{"formula": "ordered Mg0.5Cd0.5Se", "sg": "R3m, #160", "xc": "PBE", "remark": "doubtful", "static dielectric constant": 9.1}
{"formula": "γ-silicon nitride", "sg": "Fd-3m, #227", "case": "biaxial ε_∥ = -1%, (001) plane", "xc": "PBE", "static dielectric constant": 12.5, "experiment": "unstrained Si3N4 (amorphous): static permittivity 7.5 (298 K)"}